First-principles data

Compound & Symmetry & System & Functional & Remark & Result \\
\hline
amorphous Si2N2O with surface coverages of 1.7 nm⁻² for NH2, 3.4 nm⁻² for OH and 3.4 nm⁻² for NH & - & reaction Ru(tmm)(CO)3 → Ru(tmm)(CO)2* + CO (Ru(tmm)(CO)3 = tricarbonyl(trimethylenemethane)ruthenium), 1.18 nm² cell, gas at 10 Pa & transition-state theory on ωB97M-V//r2SCAN+rVV10 & not checked against measurements; its edge-sharing tetrahedra may be unusually reactive; one patch of a glass that a learned potential made; the slab has a lower form; with estimated vibrations & Arrhenius activation energy for desorption of the gaseous product at 250 °C 0.17 eV; log10(k_des/s⁻¹) of the gaseous product at 250 °C 11.8 \\
IrAl & Pm-3m, cubic & shear displacement by [001] across the (110) plane & r²SCAN & not checked against measurements; the true top may lie between two points & unstable stacking fault energy γ_usf with in-plane relaxation also allowed 854 mJ/m²; normalised shear displacement at the peak of the γ-line, relaxed laterally and along the normal 0.27 \\
bare Cu(111) & - & reaction C5HF6O2* + H2O → Hhfac + OH* at a full inhibitor layer of hexafluoroacetylacetone (enol) (bound by Hhfac → C5HO2F6* + ½ H2; 2.7 per nm²), 1.48 nm² cell & r2SCAN+rVV10 & - & H–O separation at the saddle point for the bond that forms 1.13 Å; d_TS(O–H) of the bond cleaved in the reaction 1.30 Å; smallest of the 4 scissile oxygen–copper bond distances at the transition state 2.02 Å; longest of the 4 scissile O–Cu bond lengths in the TS geometry 2.83 Å; lower bound on ν_imag of the transition state 506 cm⁻¹; ΔE_ZPE of the transition state with respect to the isolated reactants -0.03 eV \\
amorphous SiO2 slab terminated with OH at an areal density of 4.1 nm⁻² & - & etch step (*O)2SiF2 + CF4(g) → (*O)SiF3 + *OCF3 (CF4 breaking the Si-O back bond; once the site has reacted with 1 HF), at the Si that starts bonded to F at 1.57, F at 1.58, O at 1.60 and O at 1.61 Å, whose 1.61 Å bond breaks, 1.45 nm² cell & RPBE//r2SCAN+rVV10 & r2SCAN+rVV10 missed its lab check on barriers; one patch of a glass that a learned potential made; one site of one small amorphous model; the surface is metastable, as it has a lower form & E_a (from the adsorbed state) 2.99 eV; transition state energy E_TS referenced to the free reactants 3.45 eV; E_a (reverse) 3.42 eV; overall forward barrier (maximum energy rise between any two states in reaction order) 3.45 eV \\
ZnInGaO4 & R3m, rhombohedral & Rh substitutional on In & r²SCAN & - & net atomic charge of Rh from Bader analysis, defect charge state +2 1.83 e; net atomic charge of Rh from Bader analysis, defect charge state +1 1.66 e; net atomic charge of Rh from Bader analysis, defect charge state 0 1.38 e \\
isolated neutral Ne–Sb atom pair & - & lowest electronic state found, relative to the separate atoms & scalar-relativistic LDA & not checked against measurements & interatomic potential at 0.2 Å 9245.1 eV; interatomic potential at 0.25 Å 5687.4 eV; interatomic potential at 0.3 Å 3750.6 eV; interatomic potential at 0.35 Å 2614.4 eV; interatomic potential at 0.4 Å 1873.2 eV; interatomic potential at 0.45 Å 1354.7 eV \\
alpha-Al2O3 & - & C substitutional on Al complexed with a vacant Al site, charge +2, spin 2, about C1 symmetry, nucleus: C with 3 O at 1.28 to 1.29 Å, part of the defect, 6.49 Å from the atom with the most spin & PBEsol on HSE06 geometries & the ground state is unsure & carbon-13 contact hyperfine coupling -0.08 MHz; axial component b of the carbon-13 hyperfine tensor (A∥ = a + 2b) 0.17 MHz; integrated spin magnetization in the atom's Voronoi volume -0.001 electrons \\
SiH3⁻ formation from V(SiH3)3 by gas-phase DEA with loss of neutral V(SiH3)2 & - & - & ωB97M-V//ωB97X-D3(BJ) & not checked against measurements & reaction threshold energy from thermochemistry at 0 K 0.09 eV \\